Simulation summary

PET-MAD-S 1.6 (machine-learned potential) run on AlCsP2Zn [C2/m, no. 12] (remark: doubtful: the cell is unstable against strain in DFT) finished: K_0 = 34 GPa